First-principles data

HfSiO4 (space group I41/amd), Cu on Hf's site, charge 0, spin 3/2, about Cs symmetry, nucleus: Cu with 6 O at 1.98 to 2.18 Å, part of the defect and with the most spin
functional: HSE06
remark: transition-metal guests' couplings missed their lab check; a lower, rearranged state exists; the ground state is unsure; the orbital term is left out, and may be large
axial hyperfine parameter b of copper-63 (A∥ = a_iso + 2b): 17.8 MHz

cubic GaP, Cu_Ga, charge 0, spin 1, about C3v symmetry, nucleus: Cu with 4 P at 2.27 to 2.32 Å, part of the defect and with the most spin
functional: HSE06
remark: transition-metal guests' couplings missed their lab check; sensitive to the k-mesh; rough, as it's sensitive to the k-mesh; the orbital term is left out, and may be large
axial hyperfine parameter b of copper-63 (A∥ = a_iso + 2b): -31.5 MHz

m-HfO2, (Ba_Hf–Cu_i) defect complex, charge +1, spin 1, about C1 symmetry, nucleus: Cu with 4 O at 1.90 to 1.93 Å and 2 Hf at 2.55 to 2.56 Å, part of the defect and with the most spin
functional: DD-PBE0 on HSE06 geometries
remark: transition-metal guests' couplings missed their lab check; the orbital term is left out, and may be large
axial hyperfine parameter b of copper-63 (A∥ = a_iso + 2b): -125 MHz